DFT results

When the band of the antisymmetric deformation of CH3 bonded to Ru and Si (mixed with the antisymmetric deformation of CH3 bonded to Si; the higher in wavenumber of 2 such; 2 modes per cell) at the reacting site before the step Cl* + SiMe3* → SiMe3Cl (earlier: SiMe3Cl dissociates at its bond to Cl) on clean Ru(0001) (1.0 nm² cell) is calculated with r2SCAN+rVV10 (remark: such values missed their lab check in r2SCAN+rVV10), the ω_harm (intensity-weighted mean) is 1428 1/cm and the harmonic frequency with H replaced by D is 1034 1/cm.